## θ-CuAl₂ with Mg substituted on Cu sites at the (112)[11̄0] symmetric tilt grain boundary, one solute atom per 0.83 nm²
RPBE results
remark: not checked against measurements
energy change on moving the solute from a substitutional site in bulk CuAl₂ to the most stable segregation site: -0.85 eV

## W substituting for Cu at the coincidence interface of Al-terminated θ-CuAl2(001) with Ta-terminated WC-type TaN(0001), substituting on the most open Cu site, one solute atom per 1.08 nm², matched at 3:15 surface cells, rotated by 15°, TaN strained by 0.1% and -3.7%
r2SCAN results
remark: not checked against measurements; an idealized interface, with no sites tried inside the TaN
segregation energy E_seg (zero: solute substituting in bulk CuAl₂, negative: bound): -0.97 eV